Relaxed structures from a DFT study of Ga on Ge's site next to N on O's site in GeO2 (P42/mnm)

They can include metastable forms, forms that only their symmetry keeps from distorting, and reference structures, such as a clean host or a free molecule. Many lattices were held, and may come from another functional. Learned potentials proposed many of the starting structures, and made any amorphous part.

A supercell with the defect (1 Ga, 27 Ge, 1 N and 55 O atoms, charge +4), relaxed in r2SCAN:
84
Lattice="-4.4116 0 8.6103 -8.8233 -4.4116 0 4.4116 -8.8233 -2.8701" pbc="T T T"
O -3.549 -9.79 -1.494
Ge -2.077 -11.021 -1.442
O 0.906 -9.657 -1.443
O -0.83 -7.951 -1.449
Ge 2.062 -6.58 -1.358
O 0.815 -5.238 -1.439
O -5.38 -12.327 -1.329
O -1.333 -10.174 -0.002
O -5.805 -10.147 0.022
Ge -4.334 -8.934 -0.011
Ge 0.001 -8.818 -0.027
O -7.433 -7.536 -0.006
O -3.064 -7.506 -0.044
O -5.824 -5.759 -0.02
O -1.384 -5.735 -0.016
Ge -4.393 -4.416 -0.015
Ge -0.049 -4.436 0.026
O -2.983 -2.987 0.012
O 1.287 -7.448 0.054
O -1.116 -1.314 0.123
N 0.134 -1.166 0.123
O -8.175 -5.427 1.281
O -3.517 -9.74 1.436
O -5.19 -8.025 1.404
O -0.92 -7.926 1.358
Ge -6.472 -6.767 1.431
Ge -2.253 -6.594 1.389
O -3.577 -5.262 1.416
O -5.184 -3.522 1.418
O -5.305 -12.352 1.498
Ge -6.653 -11.013 1.467
O 0.815 -5.272 1.463
O -0.86 -3.508 1.45
Ge -2.284 -2.254 1.557
Ge -0.143 -8.681 2.76
O -7.462 -7.476 2.844
O -3.101 -7.465 2.818
O -5.81 -5.725 2.813
O -7.453 -3.138 2.802
O -7.476 -11.933 2.939
O -5.755 -10.153 2.862
O -1.287 -10.184 2.9
Ge -4.374 -8.847 2.871
O -1.41 -5.734 2.854
Ge -4.43 -4.411 2.866
Ge -0.04 -4.41 2.882
Ge -8.945 -4.33 2.936
O -1.396 -1.33 2.923
O -3.085 -3.073 2.953
O -0.938 -7.985 4.22
Ge -2.353 -6.575 4.231
Ge -6.492 -11.003 4.295
O -7.983 -9.74 4.31
O -3.48 -9.664 4.311
O -9.682 -7.952 4.338
O -5.234 -7.946 4.272
Ge -6.616 -6.593 4.276
O -8.027 -5.28 4.279
O -3.596 -5.237 4.322
O -5.273 -3.549 4.297
Ge -6.603 -2.245 4.271
O -3.598 -0.815 4.34
Ge -2.245 -2.162 4.373
O -7.241 -11.951 5.718
Ga -8.996 -11.777 5.744
O -5.698 -10.122 5.729
Ge -8.724 -8.765 5.699
Ge -4.393 -8.787 5.725
O -7.433 -7.468 5.716
O -3.063 -7.445 5.735
O -1.304 -5.835 5.725
O -5.786 -5.731 5.724
Ge -8.815 -4.432 5.75
O -7.455 -3.094 5.697
O -10.246 -5.724 5.83
Ge -4.471 -4.38 5.755
O -3.102 -3.004 5.819
Ge -6.669 -2.256 7.096
O -9.599 -8.064 7.162
Ge -10.853 -6.811 7.199
Ge -6.599 -6.623 7.161
O -7.969 -5.283 7.177
O -9.583 -3.512 7.176
O -5.273 -3.509 7.209

A supercell with the defect (1 Ga, 27 Ge, 1 N and 55 O atoms, charge +4), relaxed in HSE06:
84
Lattice="-4.4116 0 8.6103 -8.8233 -4.4116 0 4.4116 -8.8233 -2.8701" pbc="T T T"
O -3.543 -9.778 -1.492
Ge -2.076 -11.018 -1.442
O 0.902 -9.657 -1.44
O -0.826 -7.952 -1.45
Ge 2.06 -6.578 -1.357
O 0.81 -5.241 -1.44
O -5.37 -12.317 -1.322
O -1.333 -10.178 -0.003
O -5.807 -10.148 0.023
Ge -4.329 -8.937 -0.011
Ge 0.002 -8.817 -0.029
O -7.417 -7.546 -0.006
O -3.061 -7.498 -0.044
O -5.823 -5.773 -0.019
O -1.386 -5.733 -0.017
Ge -4.402 -4.423 -0.015
Ge -0.048 -4.432 0.026
O -2.976 -2.98 0.012
O 1.291 -7.446 0.054
O -1.116 -1.31 0.13
N 0.119 -1.165 0.136
O -8.189 -5.431 1.27
O -3.516 -9.738 1.435
O -5.18 -8.031 1.406
O -0.92 -7.922 1.353
Ge -6.464 -6.784 1.429
Ge -2.255 -6.588 1.388
O -3.58 -5.257 1.415
O -5.188 -3.527 1.417
O -5.308 -12.352 1.504
Ge -6.657 -11.008 1.468
O 0.809 -5.27 1.463
O -0.859 -3.509 1.452
Ge -2.289 -2.255 1.561
Ge -0.151 -8.672 2.751
O -7.456 -7.473 2.841
O -3.095 -7.463 2.818
O -5.808 -5.734 2.81
O -7.453 -3.133 2.805
O -7.478 -11.925 2.935
O -5.755 -10.156 2.863
O -1.294 -10.183 2.9
Ge -4.369 -8.848 2.873
O -1.415 -5.733 2.854
Ge -4.435 -4.411 2.865
Ge -0.041 -4.409 2.881
Ge -8.953 -4.32 2.947
O -1.403 -1.329 2.926
O -3.085 -3.071 2.954
O -0.927 -7.978 4.211
Ge -2.358 -6.57 4.23
Ge -6.491 -11 4.293
O -7.981 -9.728 4.309
O -3.482 -9.665 4.309
O -9.675 -7.953 4.338
O -5.228 -7.949 4.272
Ge -6.615 -6.592 4.272
O -8.031 -5.273 4.278
O -3.602 -5.238 4.32
O -5.272 -3.551 4.298
Ge -6.602 -2.246 4.27
O -3.605 -0.811 4.343
Ge -2.247 -2.161 4.376
O -7.252 -11.924 5.719
Ga -9.004 -11.78 5.742
O -5.695 -10.124 5.728
Ge -8.713 -8.76 5.696
Ge -4.393 -8.788 5.724
O -7.428 -7.461 5.714
O -3.057 -7.447 5.735
O -1.303 -5.843 5.724
O -5.789 -5.732 5.722
O -7.456 -3.092 5.697
O -10.245 -5.735 5.832
Ge -8.819 -4.434 5.753
Ge -4.472 -4.381 5.754
O -3.094 -3.008 5.819
Ge -6.674 -2.261 7.091
O -9.589 -8.068 7.158
Ge -10.846 -6.827 7.2
Ge -6.596 -6.621 7.162
O -7.973 -5.278 7.178
O -9.589 -3.52 7.179
O -5.269 -3.508 7.206

A supercell with the defect (1 Ga, 27 Ge, 1 N and 55 O atoms, charge +4), relaxed in PBEsol:
84
Lattice="-4.4116 0 8.6103 -8.8233 -4.4116 0 4.4116 -8.8233 -2.8701" pbc="T T T"
O -3.561 -9.8 -1.497
Ge -2.076 -11.022 -1.443
O 0.903 -9.658 -1.444
O -0.825 -7.947 -1.447
Ge 2.062 -6.582 -1.36
O 0.812 -5.239 -1.439
O -5.38 -12.334 -1.342
O -1.341 -10.168 -0.001
O -5.809 -10.145 0.022
Ge -4.336 -8.936 -0.011
Ge 0.002 -8.82 -0.025
O -7.437 -7.533 -0.005
O -3.061 -7.511 -0.044
O -5.831 -5.75 -0.02
O -1.39 -5.733 -0.015
Ge -4.392 -4.417 -0.017
Ge -0.051 -4.437 0.026
O -2.98 -2.989 0.012
O 1.291 -7.451 0.055
O -1.114 -1.315 0.115
N 0.143 -1.176 0.116
O -8.171 -5.428 1.28
O -3.523 -9.744 1.438
O -5.187 -8.02 1.402
O -0.915 -7.923 1.361
Ge -6.474 -6.761 1.432
Ge -2.253 -6.597 1.39
O -3.581 -5.267 1.416
O -5.172 -3.513 1.417
O -5.299 -12.347 1.496
Ge -6.654 -11.014 1.467
O 0.811 -5.274 1.463
O -0.856 -3.505 1.45
Ge -2.284 -2.252 1.555
Ge -0.142 -8.68 2.769
O -7.461 -7.476 2.844
O -3.097 -7.47 2.818
O -5.817 -5.716 2.813
O -7.446 -3.142 2.8
O -7.471 -11.937 2.943
O -1.287 -10.184 2.9
O -5.763 -10.147 2.863
Ge -4.376 -8.847 2.871
O -1.412 -5.734 2.855
Ge -4.428 -4.41 2.866
Ge -0.042 -4.41 2.883
Ge -8.944 -4.328 2.93
O -1.398 -1.326 2.921
O -3.079 -3.075 2.954
O -0.941 -7.997 4.234
Ge -2.355 -6.577 4.232
Ge -6.492 -11.003 4.296
O -7.993 -9.75 4.312
O -3.484 -9.664 4.313
O -9.679 -7.946 4.339
O -5.232 -7.941 4.271
Ge -6.615 -6.59 4.275
O -8.032 -5.283 4.277
O -3.599 -5.238 4.323
O -5.267 -3.544 4.296
Ge -6.602 -2.245 4.272
O -3.601 -0.817 4.342
Ge -2.245 -2.159 4.374
O -7.234 -11.97 5.718
Ga -8.987 -11.765 5.742
O -5.708 -10.115 5.73
Ge -8.724 -8.761 5.699
Ge -4.396 -8.785 5.725
O -7.427 -7.471 5.715
O -3.062 -7.447 5.735
O -1.308 -5.831 5.726
O -5.79 -5.727 5.724
Ge -8.813 -4.43 5.748
O -7.448 -3.097 5.699
O -10.254 -5.712 5.832
Ge -4.472 -4.378 5.755
O -3.103 -3.001 5.819
Ge -6.666 -2.252 7.1
O -9.598 -8.059 7.163
Ge -10.857 -6.803 7.199
Ge -6.598 -6.624 7.162
O -7.974 -5.289 7.176
O -9.572 -3.503 7.175
O -5.269 -3.507 7.211

A supercell with the defect (1 Ga, 27 Ge, 1 N and 55 O atoms, charge +4), relaxed in RPBE:
84
Lattice="-4.4116 0 8.6103 -8.8233 -4.4116 0 4.4116 -8.8233 -2.8701" pbc="T T T"
O -3.573 -9.817 -1.502
Ge -2.074 -11.029 -1.443
O 0.905 -9.661 -1.445
O -0.823 -7.941 -1.445
Ge 2.06 -6.583 -1.359
O 0.81 -5.243 -1.438
O -5.384 -12.332 -1.348
O -1.347 -10.159 -0.002
O -5.813 -10.137 0.023
Ge -4.339 -8.936 -0.011
Ge 0.002 -8.821 -0.021
O -7.434 -7.54 -0.005
O -3.057 -7.523 -0.045
O -5.842 -5.731 -0.021
O -1.393 -5.729 -0.013
Ge -4.389 -4.419 -0.017
Ge -0.051 -4.438 0.028
O -2.978 -2.997 0.012
O 1.291 -7.456 0.058
O -1.113 -1.295 0.099
N 0.149 -1.171 0.093
O -8.164 -5.421 1.267
O -3.528 -9.752 1.44
O -5.187 -8.008 1.402
O -0.911 -7.921 1.369
Ge -6.481 -6.753 1.431
Ge -2.251 -6.602 1.391
O -3.585 -5.279 1.416
O -5.159 -3.503 1.419
O -0.854 -3.498 1.45
O -5.292 -12.337 1.493
Ge -6.654 -11.016 1.469
O 0.808 -5.283 1.467
Ge -2.284 -2.253 1.554
Ge -0.136 -8.684 2.78
O -7.463 -7.483 2.846
O -3.095 -7.477 2.819
O -5.827 -5.703 2.811
O -7.441 -3.153 2.797
O -7.462 -11.954 2.95
O -1.278 -10.184 2.905
O -5.77 -10.137 2.865
Ge -4.38 -8.846 2.871
O -1.414 -5.729 2.858
Ge -4.426 -4.413 2.867
Ge -0.043 -4.41 2.884
Ge -8.942 -4.326 2.922
O -1.394 -1.32 2.916
O -3.073 -3.082 2.955
O -0.941 -7.998 4.245
Ge -2.354 -6.581 4.234
Ge -6.488 -11.009 4.299
O -8.003 -9.766 4.319
O -3.484 -9.667 4.314
O -9.68 -7.935 4.34
O -5.232 -7.933 4.271
Ge -6.616 -6.589 4.274
O -8.037 -5.293 4.275
O -3.601 -5.244 4.324
O -5.264 -3.537 4.295
Ge -6.602 -2.244 4.272
O -3.601 -0.823 4.342
Ge -2.244 -2.155 4.373
O -7.221 -12.005 5.717
Ga -8.973 -11.732 5.745
O -5.716 -10.108 5.731
Ge -8.732 -8.756 5.701
Ge -4.396 -8.784 5.726
O -7.422 -7.482 5.715
O -3.063 -7.451 5.736
O -1.326 -5.806 5.727
O -5.793 -5.721 5.724
Ge -8.811 -4.432 5.745
O -7.442 -3.105 5.698
O -10.269 -5.691 5.834
Ge -4.472 -4.375 5.756
O -3.11 -2.995 5.822
Ge -6.664 -2.25 7.102
O -9.597 -8.042 7.165
Ge -10.867 -6.79 7.201
Ge -6.598 -6.626 7.162
O -7.979 -5.302 7.175
O -9.557 -3.49 7.174
O -5.268 -3.502 7.214
